Computed values

| crystal | system | theory | remark | energy relative to the start at s = 4.7 Å [meV per 5-atom cell] |
|---|---|---|---|---|
| α-In2Se3-prototype monolayer AlInS2Se (top to bottom S-In-Se-Al-S) | coherent P reversal, clamped lattice, initial state: fourfold metal bottom, sixfold top, s = path length in all-atom coordinates, polar form = fourfold metal below | r2SCAN+rVV10 | not checked against measurements | 148.7 |